Calculated properties

- 2H-AlN, N-site S, charge 0, spin 1/2, about Cs symmetry, nucleus: N with 4 Al at 1.88 to 1.89 Å, 1.89 Å from the atom with the most spin: r2SCAN on HSE06 geometries quadrupole coupling eQVzz/h of ¹⁴N -0.38 MHz, net spin on the atom (in its Voronoi cell) 0.037 electrons
- h-BN in P63/mmc, Be on B's site next to C on B's site, at the measured lattice, charge -1, spin 1/2, about Cs symmetry, nucleus: N with 1 C at 1.36 Å, 1 B at 1.41 Å and 1 Be at 1.56 Å, 1.36 Å from the atom with the most spin: r2SCAN on HSE06 geometries quadrupole coupling eQVzz/h of ¹⁴N -2.79 MHz, net spin on the atom (in its Voronoi cell) 0.026 electrons